Task: estimate the PBEsol result for a kink in the [001]-directed step bounding the (110) terrace of tungsten [Im-3m] (from the unreconstructed (14 7 -1) vicinal surface, kink spacing 11.0 Å, terrace width 6.7 Å) (remark: the same calculation in r2SCAN+rVV10 missed its lab check; not converged with the slab's thickness or the k-mesh; negative in at least one functional, perhaps from numerical error or the kinks' interaction).
Answer: kink formation energy E_k 23 meV